DFT results

keatite (SiO2) in P43212 | PBEsol+D3(BJ)+U | theoretical maximum gap around the Fermi energy 5.631 eV | theoretical ε(lowest unoccupied) − ε(highest occupied) 5.631 eV; vs measured: SiO2 (phase not stated): band gap 9.0 eV (indirect)
In3AlAs4 in P-4m2, Zn substituting for In (site 1 of 2), 1 in 12 | DFT-HSE06 | theoretical maximum gap around the Fermi energy 0.907 eV | theoretical ε(lowest unoccupied) − ε(highest occupied) 0.000 eV
Zn2Cd3S2Te3 in Cm, neutral H interstitial, 30-atom cell | Hartree-Fock (remark: doubtful: the run may have ended in a false, metastable or unconverged electronic or spin state) | theoretical maximum gap around the Fermi energy 1.258 eV | theoretical ε(lowest unoccupied) − ε(highest occupied) 0.000 eV
HgCa2Br6 in C2/m, neutral missing Ca atom, 27-atom cell | HISS | theoretical maximum gap around the Fermi energy 2.033 eV | theoretical ε(lowest unoccupied) − ε(highest occupied) 1.926 eV | total spin moment ms of the cell 2 μ_B | highest spin moment of any atom 0.433 μ_B